Computed values

Compound, Space group, Theory, Remark, Energy relative to the composition-weighted average of Mo3PtS4Te4 and Mo3PtSe4Te4 in their R3m forms [meV/atom]
PtMo3SeS3Te4, "R3m, no. 160", hybrid DFT (HSE06), doubtful: it includes the strain energy of another functional's geometry, 10.91